tetragonal N11 Sn6 Y3 (P4bm, No. 100) (lattice parameters set to Y3Ge6N11 values) was studied in PBEsol, where its mean distance to the nearest neighbour equals 2.020 Å and its mean distance from the Sn site to its 4 nearest neighbours equals 1.998 Å.

Within PBEsol, a 2D sheet of Br4 La1 Nd1 (biaxial in-plane strain ε = +3%) is found to have a mean distance to the nearest neighbour of 3.147 Å, a height between the outermost atoms of 3.365 Å, a shortest distance from Br to its first shell of neighbours of 3.145 Å and a longest distance from Br to its first shell of neighbours of 3.796 Å.

Within PBE, tetragonal Al4 Cu1 Ru1 (P4/nmm, No. 129) (+2% equibiaxial strain in (001), other strain components zero) is found to have a mean distance to the nearest neighbour of 2.552 Å, a shortest distance from Cu to its first shell of neighbours of 2.541 Å and a longest distance from Cu to its first shell of neighbours of 2.591 Å.

Within PBE, orthorhombic Hf1 Ir1 O8 Ru2 (Pmmm, No. 47) (+4.5% equibiaxial strain in (100), other strain components zero) is found to have a mean distance to the nearest neighbour of 2.051 Å, a shortest distance from Ir to its first shell of neighbours of 2.058 Å and a longest distance from Ir to its first shell of neighbours of 2.064 Å.

Within PBE, ceria (CeO2) (Fm-3m) (+1.5% shear strain between [110] and [001]) is found to have a mean distance to the nearest neighbour of 2.350 Å, a shortest distance from Ce to its first shell of neighbours of 2.350 Å and a longest distance from Ce to its first shell of neighbours of 2.382 Å.

A 2D sheet of Cu1 Ni1 O4 (biaxial in-plane strain ε = +3%) was studied in PBEsol, where its mean distance to the nearest neighbour equals 1.869 Å, its height between the outermost atoms equals 1.910 Å, its shortest distance from Ni to its first shell of neighbours equals 1.855 Å and its longest distance from Ni to its first shell of neighbours equals 1.874 Å.

Within PBEsol, BC8 Ge (-3% equibiaxial strain in (111), other strain components zero) is found to have a mean distance to the nearest neighbour of 2.436 Å, a shortest distance from Ge to its first shell of neighbours of 2.436 Å and a longest distance from Ge to its first shell of neighbours of 2.452 Å.

rhombohedral S2 Ta1 (R-3m, No. 166) (-1.5% equibiaxial strain in (0001), other strain components zero) was studied in PBE+D3(BJ), where its mean distance to the nearest neighbour equals 2.456 Å, its shortest distance from Ta to its first shell of neighbours equals 2.455 Å and its longest distance from Ta to its first shell of neighbours equals 2.458 Å.